Computed values

Task: estimate the PBEsol on HSE06 geometries result for the (Ca_Al + Si_Al) complex in wurtzite aluminum nitride (charge +1, spin 1/2, about C1 symmetry, nucleus: N with 4 Al at 1.86 to 1.90 Å, 2.79 Å from the atom with the most spin).
Answer: a_iso(¹⁴N) 2.00 MHz, dipolar hyperfine coupling T of ¹⁴N (A∥ = A_iso + 2T) 3.48 MHz, e²Qq/h (¹⁴N) 0.11 MHz and Voronoi atomic spin population ρ 0.065 electrons